DFT-HSE06 gives Cu incorporated on the Si sublattice (10-fold site) in pentatantalum trisilicide (space group No. 69) (1 in 12) a D(E) averaged from about 0.4 eV below to about 0.4 eV above E<sub>F</sub> of 0.228 states/eV per atom. DFT-PBEsol predicts that ScZr<sub>5</sub>Ru<sub>4</sub> (space group No. 123) has a D(E) averaged from about 0.4 eV below to about 0.4 eV above E<sub>F</sub> of 0.771 states/eV per atom. DFT (LDA) predicts that IrPdZnSn (space group No. 119) has a D(E) averaged from about 0.4 eV below to about 0.4 eV above E<sub>F</sub> of 0.375 states/eV per atom. vdW-DF2 predicts that Ag substituting for Zn in AuCu2Zn (space group Pmm2) (1 in 8) has a D(E) averaged from about 0.4 eV below to about 0.4 eV above E<sub>F</sub> of 0.282 states/eV per atom. DFT-HSE06 predicts that IrCo11 (space group P-6m2) (remark: doubtful: the cells may be in different spin or electronic states, so their differences needn't come from the stated change) has a D(E) averaged from about 0.4 eV below to about 0.4 eV above E<sub>F</sub> of 0.337 states/eV per atom, a spin polarization P close to the Fermi level of -20.14 % and a largest local magnetic moment (spin contribution) of 2.096 Bohr magnetons. DFT-PBEsol gives Sr incorporated on the Ca sublattice in Ca<sub>2</sub>YCu<sub>4</sub>Ge<sub>4</sub> (space group No. 12) (1 in 6) a D(E) averaged from about 0.4 eV below to about 0.4 eV above E<sub>F</sub> of 0.420 states/eV per atom. rev-vdW-DF2 predicts that La<sub>14</sub>YAl (space group No. 123) has a D(E) averaged from about 0.4 eV below to about 0.4 eV above E<sub>F</sub> of 1.412 states/eV per atom. DFT-PBEsol predicts that Sb incorporated on the W sublattice (site 3 of 3) in V<sub>2</sub>W<sub>3</sub>C<sub>2</sub>N<sub>3</sub> (space group No. 156) (1 in 12) has a D(E) averaged from about 0.4 eV below to about 0.4 eV above E<sub>F</sub> of 0.301 states/eV per atom. r2SCAN+rVV10 gives Sr<sub>3</sub>HfNb<sub>2</sub>O<sub>9</sub> (space group No. 123) a D(E) averaged from about 0.4 eV below to about 0.4 eV above E<sub>F</sub> of 0.171 states/eV per atom. rSCAN predicts that Ta<sub>6</sub>TiC<sub>7</sub> (space group No. 166) has a D(E) averaged from about 0.4 eV below to about 0.4 eV above E<sub>F</sub> of 0.295 states/eV per atom. r2SCAN+D3(BJ) predicts that TiMo3S4Se4 (space group P3m1) has a D(E) averaged from about 0.4 eV below to about 0.4 eV above E<sub>F</sub> of 0.130 states/eV per atom. DFT (LDA) predicts that V5Ga2Si (space group I4/mcm) has a D(E) averaged from about 0.4 eV below to about 0.4 eV above E<sub>F</sub> of 0.640 states/eV per atom.